Computed values

Ti2Pd2GaBi in I-42d
functional: r2SCAN shifted to the HSE06 gap
n(E ⊥ c) at 589 nm: 5.01
refractive index along the c axis at 589 nm: 4.54

Hf2PtP in P2_1/m
functional: r2SCAN
C11: 314 GPa
C12: 145 GPa
C13: 115 GPa
C22: 261 GPa
C23: 144 GPa
C33: 248 GPa

ordered TiNBr0.5Cl0.5 in Pmm2
functional: r2SCAN+rVV10
⟨q_Bader⟩(Ti): 2.07 e
⟨q_Bader⟩(N): -1.49 e
⟨q_Bader⟩(Br): -0.54 e
⟨q_Bader⟩(Cl): -0.63 e

CaGaSiH in P3m1
functional: r2SCAN + spin-orbit coupling
r²SCAN bandgap including SOC: 0.49 eV

La4V5Si4O22 in P-1
functional: r2SCAN+U
Si 3p orbital occupancy per atom: 0.9
occupied Si 3p band center relative to the valence band maximum: -6.82 eV
O 2p orbital occupancy per atom: 5.0
occupied O 2p band center relative to the valence band maximum: -4.83 eV

EuAl2Si2 in P-3m1
functional: HSE06
calculated bandgap energy: 0.0 eV

Au4InGe in C2/m
functional: r2SCAN
interband ε_2 at 0.5 eV: 109
interband ε_2 at 0.75 eV: 68
interband ε_2 at 1 eV: 48
interband ε_2 at 1.25 eV: 45
interband ε_2 at 1.5 eV: 34
interband ε_2 at 2 eV: 21

Zr2RhZn in Amm2
functional: r2SCAN
Zr 4d orbital occupancy per atom: 3.1
occupied Zr 4d band center relative to the Fermi level: -1.96 eV
Rh 4d orbital occupancy per atom: 8.3
occupied Rh 4d band center relative to the Fermi level: -2.99 eV
Zn 3d orbital occupancy per atom: 9.9
occupied Zn 3d band center relative to the Fermi level: -7.34 eV

Ba2ScTeO6 in Fm-3m
functional: r2SCAN
average volume per atom: 14 A^3/atom

AgCoF3 in C2/m
functional: r2SCAN+U shifted to the HSE06 gap
principal refractive index at 589 nm (axis inclined 31° to c): 1.66
refractive index at 589 nm for light polarized along b: 1.67
index of refraction at 20° to the a-axis for a wavelength of 589 nm: 1.75

La2Zn7In in P-4m2
functional: r2SCAN
heat of formation: -0.4 eV/atom

Y6Al2Bi in Immm
functional: r2SCAN
Y 4d orbital occupancy per atom: 2.0
occupied Y 4d band center relative to the Fermi level: -1.30 eV
Al 3p orbital occupancy per atom: 2.5
occupied Al 3p band center relative to the Fermi level: -1.70 eV
Bi 6s orbital occupancy per atom: 1.6
occupied Bi 6s band center relative to the Fermi level: -11.38 eV